| Crystal | Space group | System | Functional | E_f (unrelaxed) [eV] | Δμ_tot [μ_B] |
|---|---|---|---|---|---|
| Sc3MnAl3Si2 | P-62m | neutral Sc vacancy, Sc-rich | r²SCAN | 3.39 | 0.5 |